Computed values

HfTiCu3 [P4mm], 1 + 1 superlattice | vdW-DF2 | net spin moment 0.03 μ_B/atom
GdGa2 [P6/mmm] | r2SCAN | net spin moment 2.42 μ_B/atom